First-principles data

Compound, System, Method, Remark, ΔI_IR gained per cell (equal-height single line) [km/mol]
clean Si(111)-2×2 with adatoms, "gain peak (mostly the symmetric Sn-H stretch of SnH3 bonded to Si) in the infrared difference spectrum (after less before, reacting groups only, field normal to the surface, 20 cm-1 line width) of the step SnH4(g) → SnH3* + H* (at an adatom and the nearest rest atom (bare Si and bare Si)), 1.5 nm² cell", r²SCAN+rVV10, "not checked against measurements; this method's intensities are noisy on Si and Ge, and weak ones by twofold or more; the product may have lower forms", 46
hydroxylated (101) face of α-cristobalite SiO2 with 4.9 OH nm⁻² present as single silanols, "gain peak (mostly the bend of CH bonded to two C and Ru; the lower in wavenumber of 2 such) in the infrared difference spectrum (after less before, reacting groups only, field normal to the surface, 20 cm-1 line width) of the step O-H* + Ru(EtCp)(dmpd) → O-Ru(EtCp)* + Hdmpd (dmpd = 2,4-dimethylpentadienyl), cell area 1.6 nm²", r²SCAN+rVV10, not checked against measurements; the product may have lower forms, 2.9